First-principles data

Q: What does ωB97M-V//ωB97X-D3(BJ) give for gas-phase Si(CH3)3(N(CH3)2) + PH3 ⟶ CH3Si(CH3)2PH2 + HN(CH3)2?
A: The Eckart transmission coefficient for the highest-energy transition state at 100 °C is 1, the Eckart transmission coefficient for the highest-energy transition state at 200 °C is 1, the Eckart transmission coefficient for the highest-energy transition state at 300 °C is 1 and the Eckart transmission coefficient for the highest-energy transition state at 400 °C is 1.

Task: estimate the ωB97M-V//ωB97X-D3(BJ) result for the gas-phase silylation Rh(hfac)(CO)2 + SiHCl3 → Rh(SiCl3)(CO)2 + Hhfac (Hhfac: hexafluoroacetylacetone (enol), hfac: hexafluoroacetylacetonate).
Answer: Eckart transmission coefficient for the highest-energy transition state at 100 °C 1, Eckart transmission coefficient for the highest-energy transition state at 200 °C 1, Eckart transmission coefficient for the highest-energy transition state at 300 °C 1 and Eckart transmission coefficient for the highest-energy transition state at 400 °C 1

Q: What does ωB97M-V//ωB97X-D3(BJ) give for the gas-phase ligand exchange Mo((CH3)3CN)2Cl2 + SiH3N(CH3)2 → Mo((CH3)3CN)2(N(CH3)2)Cl + SiH3Cl?
A: The Eckart transmission coefficient for the highest-energy transition state at 100 °C is 1, the Eckart transmission coefficient for the highest-energy transition state at 200 °C is 1, the Eckart transmission coefficient for the highest-energy transition state at 300 °C is 1 and the Eckart transmission coefficient for the highest-energy transition state at 400 °C is 1.

Q: What does ωB97M-V//ωB97X-D3(BJ) give for the gas-phase ligand exchange CpNi(allyl) + SiCl(CH3)3 → CpNiCl + Si(CH2CHCH2)(CH3)3?
A: The κ_Eckart at 100 °C for the highest TS on the triplet path is 1, the κ_Eckart at 200 °C for the highest TS on the triplet path is 1, the κ_Eckart at 300 °C for the highest TS on the triplet path is 1 and the κ_Eckart at 400 °C for the highest TS on the triplet path is 1.

Task: estimate the ωB97M-V//ωB97X-D3(BJ) result for the gas-phase protolysis PtF6 + CH3SH → Pt(CH3S)F5 + HF.
Answer: Eckart transmission coefficient for the highest-energy transition state at 100 °C 1, Eckart transmission coefficient for the highest-energy transition state at 200 °C 1, Eckart transmission coefficient for the highest-energy transition state at 300 °C 1 and Eckart transmission coefficient for the highest-energy transition state at 400 °C 1

Task: estimate the ωB97M-V//ωB97X-D3(BJ) result for the gas-phase ligand exchange Pt(CH3)3Cp + SiH3N(CH3)2 → Pt(N(CH3)2)(CH3)2Cp + SiH3CH3.
Answer: Eckart transmission coefficient for the highest-energy transition state at 100 °C 1, Eckart transmission coefficient for the highest-energy transition state at 200 °C 1, Eckart transmission coefficient for the highest-energy transition state at 300 °C 1 and Eckart transmission coefficient for the highest-energy transition state at 400 °C 1

Q: What does ωB97M-V//ωB97X-D3(BJ) give for the gas-phase ligand exchange Rh(EtCp)(CO)2 + AlH3 → RhH(CO)2 + AlH2(EtCp)?
A: The Eckart transmission coefficient for the highest-energy transition state at 100 °C is 1, the Eckart transmission coefficient for the highest-energy transition state at 200 °C is 1, the Eckart transmission coefficient for the highest-energy transition state at 300 °C is 1 and the Eckart transmission coefficient for the highest-energy transition state at 400 °C is 1.

Q: What does ωB97M-V//ωB97X-D3(BJ) give for the gas-phase oxidative addition Rh(hfac)(CO)2 + N2H4 → Rh(hfac)(NH2)2(CO)2 (hfac: hexafluoroacetylacetonate) (remark: spin-contaminated)?
A: The Eckart transmission coefficient for the highest-energy transition state at 100 °C is 1.2, the Eckart transmission coefficient for the highest-energy transition state at 200 °C is 1.1, the Eckart transmission coefficient for the highest-energy transition state at 300 °C is 1.1 and the Eckart transmission coefficient for the highest-energy transition state at 400 °C is 1.1.